First-principles data

| Compound | Symmetry | Case | measured | Functional | Remark | Result |
|---|---|---|---|---|---|---|
| Pt3W (100) surface | Pmmn, no. 59 | 9.1-Å-thick slab | - | optB88-vdW | - | vacuum work function 5.6 eV |
| Ti6CoSe2 | P31m | neutral Co-on-Se antisite, 27-atom cell | - | r2SCAN+rVV10 | - | DOS near E_F (about ±0.4 eV) 0.894 states/eV per atom |
| Al3ZrHf12 | P4/mmm, no. 123 | neutral hafnium-on-aluminum antisite defect (site 2 of 2), 32-atom simulation cell | - | r2SCAN meta-GGA | - | average displacement of first-nearest-neighbor atoms away from the defect site 0.026 Å; largest atomic shift in the host crystal 0.079 Å |
| InAl2C | P63/mmc | - | - | DFT (PBEsol) | - | B_0 106 GPa |
| ZnS (zinc monosulfide) | P3m1, no. 156 | iridium replacing zinc (site 5 of 8), on 1 of 24 sublattice sites | undoped ZnS (β, zincblende, F-43m): band gap = 3.84 eV | DFT (PBEsol) | - | computed energy separation between the highest filled and lowest empty states 0.056 eV; computed widest band gap in the vicinity of the Fermi level 0.203 eV |
| Ga3Co2RuSc3 | P31m, no. 157 | neutral ruthenium-on-gallium antisite defect, 27-atom supercell, elemental reference states | - | DFT (PBEsol) | - | energy of formation 1.6 eV |
| Y2CaTe3 | - | (010) slab, ≈9 Å thick, Ca → Mg substitution at the outermost Ca sites | - | DFT (PBEsol) | - | DOS near E_F (about ±0.2 eV) 0.585 states/eV per atom |
| InCuPdHf | F-43m, no. 216 | - | - | DFT (PBEsol) | - | second-order elastic constant C44 79.20 GPa; Poisson's ratio from the Hill-averaged bulk and shear moduli 0.371 |
| Ga6Te3SeS2 | Cm, no. 8 | tin replacing gallium (site 4 of 6), on 1 of 18 sublattice sites | - | PBEsol+D3(BJ) | doubtful: it includes the strain energy of another functional's geometry | substitutional energy 1.0 eV |
| Y2RhPd | Fm-3m | - | - | DFT (PBEsol) | - | DOS near E_F (about ±0.2 eV) 0.496 states/eV per atom; average electron speed at the Fermi level 6.812 10⁵ m/s |
| ordered TiVGe0.5Si0.5 | P4mm, no. 99 | - | - | optB88-vdW | - | DOS near E_F (about ±0.4 eV) 0.622 states/eV per atom |
| BaNa4As2 | R-3m, no. 166 | neutral barium-on-sodium antisite defect (11-fold site), 28-atom simulation cell | - | r2SCAN+D3(BJ) | doubtful: the moment doesn't fit the electron count, so bands are partly filled on this k-mesh | net μ_spin per cell 0.778 Bohr magnetons; largest on-site spin moment 0.051 Bohr magnetons |
| Pt2Al3 | P-3m1 | (11-20) surface, 4.2 Å film | - | r2SCAN meta-GGA | doubtful | DOS near E_F (about ±0.2 eV) 0.434 states/eV per atom |
| KNa2YCl6 | R3 | Se substituting for Cl (site 1 of 2), 1 in 18 | - | r2SCAN+D3(BJ)-ATM | doubtful: it includes the strain energy of another functional's geometry | substitutional energy 3.2 eV |
| B1 cadmium(II) selenide | - | nickel replacing cadmium, on 1 of 16 sublattice sites | - | DFT (PBEsol) | - | substitutional energy 1.1 eV |
| Hg3BeSe2Te2 | Pmm2, no. 25 | neutral beryllium vacancy defect, 32-atom simulation cell | - | r2SCAN meta-GGA | - | average displacement of first-nearest-neighbor atoms away from the defect site 0.118 Å; largest atomic shift in the host crystal 0.378 Å |